{"formula": "Sc2AsTe", "sg": "P6_3/mmc", "xc": "WC", "calculated band gap [eV]": 0.00}